| Formula | Symmetry | Case | Theory | Remark | Result |
|---|---|---|---|---|---|
| Zr$_2$RuRh | Amm2, no. 38 | - | BLYP | - | heat of formation -0.78 eV atom⁻¹ |
| WRuCu$_2$Al$_6$ | C2, no. 5 | iron substitutional on copper (Fe$_{Cu}$) (14-fold site), site fraction 1/6 | DFT-HSE06 | - | ΔE$_{sub}$ 0.76 eV |
| (11$\bar{2}$0) MgBiO$_3$ surface | R$\bar{3}$, no. 148 | 11.1 Å thin film | HISS+SOC | - | theoretical smallest direct gap 3.018 eV |
| (0001) Mg$_3$La surface | P6$_3$/mmc, no. 194 | 10.5 Å thin film | vdW-DF-C09 | doubtful: it includes the strain energy of another functional's geometry | E$_{surf}$ 0.98 J m-2 |
| Mg3Rh3In | R-3m | Co substituting for Rh, 8.33% Co | DFT-PBEsol | - | mean density of states in a window of roughly ±0.4 eV centred on E$_F$ 0.408 states/eV per atom |
| PdZn$_5$ | P$\bar{6}$2m, no. 189 | neutral zinc vacancy (V$_{Zn}$) (next to 3 Pd and 9 Zn), 36-atom supercell | DFT-PBEsol | - | mean density of states in a window of roughly ±0.4 eV centred on E$_F$ 0.279 states/eV per atom |
| ordered Hf$_{0.5}$Zr$_{0.5}$SnS$_4$ | C2/m, no. 12 | chlorine substitutional on sulfur (Cl$_{S}$) (next to 1 Hf, 1 Sn and 1 Zr), site fraction 1/32 | r²SCAN+D3(BJ) | - | theoretical maximum gap around the Fermi energy 0.765 eV; theoretical highest occupied to lowest unoccupied eigenvalue gap 0.000 eV |
| AgAu$_2$InSb$_2$ | P$\bar{4}$m2, no. 115 | neutral antimony vacancy (V$_{Sb}$) (site 2 of 2), 24-atom supercell | DFT-r2SCAN | - | mean density of states in a window of roughly ±0.4 eV centred on E$_F$ 0.348 states/eV per atom |